{"formula": "AuAg", "sg": "P-6m2", "case": "(11-20) surface, 7.1 Å film", "xc": "r2SCAN", "remark": "doubtful", "electronic DOS in a window of about ±0.2 eV centered on the Fermi energy [states/eV per atom]": 0.349}
{"formula": "(10-10) hexagonal VCu2 surface", "sg": "P6/mmm, #191", "case": "film thickness 7.2 Å", "xc": "WC", "electronic DOS in a window of about ±0.2 eV centered on the Fermi energy [states/eV per atom]": 0.990}
{"formula": "(100) tetragonal Sr2Pd4As3 surface", "sg": "I-4m2, #119", "case": "film thickness 8.5 Å", "xc": "PBEsol", "remark": "doubtful", "electronic DOS in a window of about ±0.2 eV centered on the Fermi energy [states/eV per atom]": 0.506}
{"formula": "(11-20) rhombohedral AuCuSn2 surface", "sg": "R-3, #148", "case": "film thickness 7.3 Å", "xc": "PBEsol", "remark": "doubtful", "electronic DOS in a window of about ±0.2 eV centered on the Fermi energy [states/eV per atom]": 0.558}
{"formula": "(11-20) trigonal LaScNi2Si2 surface", "sg": "P-3m1, #164", "case": "film thickness 8.2 Å", "xc": "HISS", "electronic DOS in a window of about ±0.2 eV centered on the Fermi energy [states/eV per atom]": 0.239}
{"formula": "NaCrF6", "sg": "Fm-3m", "case": "(001) surface, 12.2 Å film", "xc": "PBEsol", "electronic DOS in a window of about ±0.2 eV centered on the Fermi energy [states/eV per atom]": 0.966, "spin polarisation near the Fermi level [%]": 100, "highest spin moment of any atom [Bohr magnetons]": 0.927}
{"formula": "(100) tetragonal In2BSb3 surface", "sg": "I-4m2, #119", "case": "film thickness 8.5 Å", "xc": "GAM", "electronic DOS in a window of about ±0.2 eV centered on the Fermi energy [states/eV per atom]": 0.176}
{"formula": "tetragonal ZrCoGe", "sg": "P4/nmm, #129", "xc": "r2SCAN+rVV10", "electronic DOS in a window of about ±0.2 eV centered on the Fermi energy [states/eV per atom]": 0.769}
{"formula": "Ta5Nb4Pt", "case": "(110) film, ~9 Å slab cut parallel to the {110} planes of the cubic parent structure", "xc": "HSE06", "electronic DOS in a window of about ±0.2 eV centered on the Fermi energy [states/eV per atom]": 0.728}
{"formula": "orthorhombic SrBiAs", "sg": "Cmcm, #63", "xc": "optB88-vdW", "remark": "doubtful", "electronic DOS in a window of about ±0.2 eV centered on the Fermi energy [states/eV per atom]": 0.351}
{"formula": "(110) tetragonal Ti2NbPd surface", "sg": "P4/mmm, #123", "case": "film thickness 9.0 Å", "xc": "PBEsol", "electronic DOS in a window of about ±0.2 eV centered on the Fermi energy [states/eV per atom]": 1.348}
{"formula": "tetragonal CoNiCuAl3", "sg": "P4mm, #99", "xc": "PBEsol", "electronic DOS in a window of about ±0.2 eV centered on the Fermi energy [states/eV per atom]": 0.327, "spin polarisation near the Fermi level [%]": 17.09, "Voigt–Reuss–Hill shear modulus [GPa]": 88.25, "E_VRH [GPa]": 224.2, "C11 [GPa]": 234.5, "C12 [GPa]": 130.6}